DFT results

Crystal & Case & Method & Remark & Result \\
\hline
gas-phase abstraction NbH3Cp2 + NH2 → NbH2Cp2 + NH3 & - & PBE0-D3(BJ)//ωB97X-D3(BJ) & the same calculation in ωB97M-V missed its lab check on transition metals' reaction enthalpies & reaction enthalpy at 298 K -188.1 kJ/mol \\
monoclinic ZrO2 & carbon substitutional on oxygen next to a chlorine substitutional on oxygen, in its lowest form at each charge & DD-r2SCAN & not checked against measurements & lowest principal value of the elastic dipole (positive if it expands the crystal) (charge -1, Fermi level at the valence band top) 10.2 eV; middle principal value of the elastic dipole (positive if it expands the crystal) (charge -1, Fermi level at the valence band top) 26.8 eV; highest principal value of the elastic dipole (positive if it expands the crystal) (charge -1, Fermi level at the valence band top) 33.8 eV \\
reaction TiCpCl3* → TiCl3* + (Cp)* on Al-terminated Al3Ti(110) precovered with 5.0 C2H5 per nm² & 1.4 nm² cell & rev-vdW-DF2 & this method missed its lab check on clean surfaces' barriers; the program warned about an electronic state; the layer rearranges into a higher form than its reference, and a lower one may exist; a lower path, on which other bonds change too, may exist; it binds differently on the clean surface; the clean surface's value is doubtful & energy of the transition state less that on the clean surface, both relative to the gas 3.62 eV \\
Al0.75Sc0.25N:As (wurtzite, 4.17% of anion sites substituted) & stress-free, one quasi-random Al36Sc12N46As2 cell, lowest unconstrained path found for polarization reversal in 48 formula units & r2SCAN+rVV10 & - & volume per cation site (at the transition state) 23.51 Å³; c/a ratio (at the transition state) 1.561; calculated band gap (at the transition state) 2.77 eV \\